First-principles data

## CH3 overlayer on Ru(0001), surface cell area 1.02 nm²
RPBE//rev-vdW-DF2 results
average E_ads at 8.8 adsorbates/nm², negative for exothermic adsorption: -1.39 eV
average E_ads at 9.8 adsorbates/nm², negative for exothermic adsorption: -1.21 eV
average E_ads at 11.8 adsorbates/nm², negative for exothermic adsorption: -0.83 eV

## (221) symmetric tilt boundary with tilt axis [1-10] in C11b MoSi2
PBEsol + Landauer transport results
remark: the same calculation in r2SCAN missed its lab check on pure metals' clean boundaries; sensitive to the cell, as the crystal has few channels
resistance–area product (RA): 23.9 fΩ m²
electron reflection coefficient R (mean): 75.1 %
specific Landauer conductance (per unit area): 0.03145 ×10¹⁵ S/m²

## elementary step *Al(acac) → *Al + *acac over Cu(111), acac: acetylacetonate
harmonic transition-state theory on rev-vdW-DF2 results
remark: this method missed its lab check on barriers
lg(k_fwd/s⁻¹) at 200 °C: -11.5
lg(k_fwd/s⁻¹) at 300 °C: -7.3
lg(k_fwd/s⁻¹) at 400 °C: -4.2
log10 of the reverse rate constant in s⁻¹ at 300 °C, per site at unit coverages: 12.1

## polar orthorhombic (Pca21) ZrO2 with Ti on 6.25% of the cation sites, clamped to the polar phase's (111) plane at +2% biaxial strain, in its own lowest orientation, one quasi-random Zr30Ti2O64 cell
r2SCAN results
remark: not checked against measurements
energy relative to the polar orthorhombic Pca2_1 film: 0.0 meV per formula unit

## one arsenic atom replacing titanium at a lattice site 1.3 Å below the terminating aluminum layer of the gamma-phase TiAl (110) surface, indices given with respect to the four-atom unit cell
RPBE on rescaled rev-vdW-DF2 geometries results
remark: the same calculation in rev-vdW-DF2 missed its lab check on pure metals
energy change on replacing one titanium atom with arsenic drawn from gaseous AsH3 less 3/2 H2, the removed atom going to solid titanium: -0.66 eV
E_seg (vs. equivalent site 4.2 Å deep, negative when this site is preferred): -0.44 eV

## 4H-SiC(1-100)/SiO2 interface structure, model's 64 Si atoms bonded to four C in the 4H-SiC in a stack
PBEsol on HSE06 geometries results
remark: atoms' shifts narrowly missed their lab check; one small model of the interface; the frozen core made Si's shifts 12% too large in test molecules
mean initial-state Si 2p binding-energy shift (relative to the mean line inside the 4H-SiC): -0.02 eV
lowest initial-state Si 2p binding-energy shift (relative to the mean line inside the 4H-SiC): -0.38 eV
highest initial-state Si 2p binding-energy shift (relative to the mean line inside the 4H-SiC): 0.22 eV

## H2O2 on Si(100)-(2×1) bearing an OH–H pair on every dimer in the same-side (non-alternating) arrangement along the row, associative (non-dissociative) adsorption at 0.85 nm⁻²
r2SCAN+rVV10 results
remark: at best metastable, as a reacted form is lower in r2SCAN+rVV10
Bader charge on the adsorbate (net, positive for electron loss): -0.04 e
vacuum energy level shift on adsorption: 0.11 eV

## zinc-blende GaAs, Ga_{As}, charge +1, spin 3/2, about Td symmetry, nucleus: As with 4 Ga at 2.45 Å, 8.03 Å from the atom with the most spin, mean of 12 alike
HSE06 results
remark: the ground state is unsure
CQ(⁷⁵As): 5.00 MHz
electric field gradient asymmetry parameter: 0.07
atomic spin population (Voronoi partitioning): 0.017 electrons
s-projected spin magnetization within the atom's PAW sphere: 0.001 electrons
p contribution to the site's PAW-sphere spin magnetisation: 0.009 electrons

## In-Ga-Zn oxide (amorphous, 3:1:1 metal atomic ratio), H atom (of a hydroxyl; nearest O at 0.971 and 2.14 Å; its O has Ga at 2.03 Å (which has 6 O), In at 2.18 Å (4 O), In at 2.22 Å (6 O)) at interstitial H (charge -1; as a hydroxyl; nearest metals Ga at 2.3 Å, In at 2.5 Å, In at 2.5 Å, In at 2.8 Å and Ga at 2.9 Å)
r2SCAN results
remark: such values missed their lab check, which had only other elements; a learned potential made the glass; it may ionize in a larger cell; metals trap two of the electrons, and in HSE06 such forms are almost never as stable as charge +1; includes a lasting rearrangement of the glass
²H C_Q: 0.280 MHz
quadrupolar asymmetry parameter ηQ: 0.03

## adsorbed B atom on Al3Ta(110) with Al termination, lowest-energy site at a coverage of 1.4 B/nm²
RPBE on rescaled rev-vdW-DF2 geometries results
remark: the same calculation in rev-vdW-DF2 missed its lab check on pure metals
reaction energy ΔE of BH3(g) → B(ads) + 3/2 H2(g) (ΔE < 0 exothermic): 0.80 eV

## gas-phase dissociative electron attachment e⁻ + SiMe2(NH2)2 → SiMe2(NH2) + NH2⁻
CCSD(T)//ωB97X-D3(BJ) results
remark: not checked against measurements
thermodynamic threshold energy at 0 K: 3.97 eV

## wurtzite CoO(0001) with 5.7 bridging OH per nm² (a model of native cobalt oxide), reaction H2 → H* + H*, 1.40 nm² supercell
r2SCAN+rVV10 results
Bader atomic charge of the Co atom taking part in the reaction, at the transition state: 1.24 e
Bader atomic charge of the O atom taking part in the reaction, at the transition state: -1.22 e

## bare W(110), reaction [S]* + HfCp(NMe2)3 → NMe2* + [S]Hf(C5H5)(NMe2)2* (HfCp(NMe2)3 = (cyclopentadienyl)tris(dimethylamido)hafnium) at a full inhibitor layer of butanethiol (bound by BuSH → C4H9* + S* + ½ H2; 2.7 per nm²), 1.48 nm² cell
r2SCAN+rVV10 results
remark: not checked against measurements; from a constrained structure, not a true saddle
apparent activation energy relative to the separated reactants: 1.35 eV
ΔE‡ (from the adsorbed state): 2.26 eV

## Ru(CO)4 + HCl → RuHCl(CO)4 (gas phase, oxidative addition)
transition-state theory with Eckart tunneling on ωB97M-V//ωB97X-D3(BJ) results
remark: this method missed its lab check on rates; part of the path wasn't followed, so the barrier may be higher; overstated, as the saddle lies below the reactants; may be far slower at low pressure
log10 of the fraction of collisions leading to reaction at 100 °C (high-pressure limit): -1.7
log10 of the fraction of collisions leading to reaction at 200 °C (high-pressure limit): -2.2
log10 of the fraction of collisions leading to reaction at 300 °C (high-pressure limit): -2.6
log10 of the fraction of collisions leading to reaction at 400 °C (high-pressure limit): -2.8

## Al8Mo3 (space group C2/m), cell with β = 101°
r2SCAN + defect scattering theory results
remark: not checked against measurements; only the initial slope, as a whole at.% may add far less; may not be converged with the cell's size
residual resistivity per at.% of excess Mo (dilute limit, with Mo on Al's site as the compensating defect, at the 4i Al site whose nearest neighbor is Al at 2.68 Å): 18500 μΩ cm

## zircon-type ZrSiO4, phosphorus hopping between interstitial positions, path: the lowest for long-range travel along one line, charge -1
DD-r2SCAN results
remark: not checked against measurements
activation barrier for hopping: 0.92 eV

## tetragonal TiAl3 (space group I4/mmm), off-center substitutional F at the Ti site, Al3Ti-type structure
PBEsol results
remark: not checked against measurements
relative formation energy of F (most stable site = 0) under extreme Al-rich conditions, at which a native defect forms at no energy cost: 0.00 eV
relative formation energy of F (most stable site = 0) under extreme Ti-rich conditions, at which a native defect forms at no energy cost: 0.79 eV
relative formation energy of F (most stable site = 0) at chemical potentials midway between the two limits: 0.00 eV

## orthorhombic RhSi (space group Pnma), N_{i}, ground-state configuration, N adjacent to 3 Si and 1 Rh
r2SCAN results
Bader charge on N: -2.06 e
QTAIM atomic basin volume of N: 10.9 Å^3

## cubic Ir (space group Fm-3m), free-standing (110) nanofilm (thickness 0.68 nm), 5-atomic-layer slab, ordered Cl adsorption on the top side at a coverage of 9.5 × 10¹⁴ atoms/cm²
PBEsol on rescaled r2SCAN geometries results
remark: functionals differ widely on its moments
DOS at EF per conductor atom: 1.54 states/(eV atom)

## gas-phase dissociative ionization e⁻ + SiCpMe3 → SiCpMe2 + CH3⁺ + 2 e⁻
ωB97M-V//ωB97X-D3(BJ) results
remark: not checked against measurements
thermodynamic threshold energy at 0 K: 13.76 eV

## gas-phase dissociative ionization e⁻ + GaMe3(C2H4) → GaMe3⁺ + C2H4 + 2 e⁻
B2GP-PLYP-D3(BJ)//ωB97X-D3(BJ) results
remark: not checked against measurements
thermodynamic threshold energy at 0 K: 8.75 eV

## fluorite-type NbH2, after r2SCAN structural relaxation
PBEsol + Boltzmann transport with a constant relaxation time results
remark: the same calculation in r2SCAN missed its lab check on Hall coefficients for a constant mean free path
ordinary low-field Hall coefficient RH at 295 K (negative for electrons): -1.57 ×10⁻¹⁰ m³/C

## hydroxylated m-ZrO2(-111) with 4.5 bridging OH/nm², reaction O-H* + MoO2Cl2 → O-MoO2Cl* + HCl at a full inhibitor layer of trimethoxy(propyl)silane (bound by Si(nPr)(OMe)3 + H* → SiC5H13O2* + CH4O; 2.3 per nm²), 1.33 nm² supercell
HSE06-D3(BJ)//r2SCAN+rVV10 results
remark: not checked against measurements; other bonds change too
energy change of reaction from isolated reactants to adsorbed products: 0.46 eV
ΔE_rxn (separated reactants → separated products): -0.34 eV

## wurtzite Al0.75Sc0.25N with Ca on 4.17% of the cation sites and Zr on 4.17% of the cation sites, stress-free, one quasi-random Al32Sc12Zr2Ca2N48 cell
PBEsol results
remark: the same calculation in r2SCAN+rVV10 missed its lab check
electromechanical coupling factor kt²: 19.5 %

## the reaction MoO2(NH2)Br* + H* → MoO2(NH2)* + HBr* on Mo/N-terminated β-Mo2N(001)
optB88-vdW//rev-vdW-DF2 results
remark: this method puts whole depositions too far uphill
ΔE_rxn (species adsorbed separately): 2.38 eV

## 3-hexyne adsorbed on bare RuO2(110), associative (non-dissociative) adsorption at 0.85 nm⁻²
r2SCAN+rVV10 results
remark: the slab's magnetism is unchecked; the slab's magnetism is probably much exaggerated
surface preparation energy (distortion to the adsorption geometry): 1.60 eV
adsorbate distortion energy: 2.96 eV
E_int between the deformed adsorbate and surface: -7.39 eV
Ec^nl contribution to E_ads: -0.46 eV

## rutile TiO2, (100) film strained 50% of the way to the lattice of IrO2, space group Pnn2
r2SCAN+rVV10 results
remark: not checked against measurements; functionals give different space groups
strain energy relative to the unstrained cell: 43.3 meV per formula unit
average in-plane stress (tensile positive): 5.4 GPa
basal-parameter misfit strain imposed on the film plane (+ tensile, − compressive): -1.20 %
strain applied to the film plane via the c lattice parameter (tension positive): 3.56 %

## dissociative electron attachment to gas-phase AuH yielding H⁻ and Au
B2GP-PLYP-D3(BJ)//ωB97X-D3(BJ) results
remark: not checked against measurements
thermodynamic threshold energy at 0 K: 2.44 eV

## hydrogen at the Σ5 (001) twist grain boundary in body-centered cubic molybdenum, lowest-energy interstitial site, one solute atom per 0.99 nm²
r2SCAN results
remark: this method missed its lab check
segregation energy with respect to the interstitial solute in bulk Mo (negative if bound): -0.91 eV

## V_N near the SiO2/Si3N4 interface, interface 2, depth 0.3 Å into a-Si3N4, 3 silicon neighbors
HSE06 results
remark: one site in one model; this method missed its lab check
Fermi-contact term A_iso for Si-29, atom of highest spin density, q = 0: -950.0 MHz

## layered hexagonal polymorph of GaN (kept unbuckled) with scandium on 16.7% of all metal sites and every other basal plane left dopant-free, σ = 0, Ga40Sc8N48 supercell
HSE06 on r2SCAN+rVV10 geometries results
remark: not checked against measurements
valence-band-edge shift from the wurtzite phase, referenced to the anions: 0.77 eV
conduction-band offset relative to the wurtzite phase, aligned at the anions: -0.29 eV

## GaN:Be (P6₃mc) with [Be] = 9.2×10²⁰ cm⁻³ (2.08% of Ga sites), neutral dopants arranged periodically, fixed undoped r2SCAN cell, without spin-orbit interaction
TASK on r2SCAN geometries results
remark: not checked against measurements
E_VBM − EF of the pure host at equal hole concentration with a homogeneous compensating background charge: 0.136 eV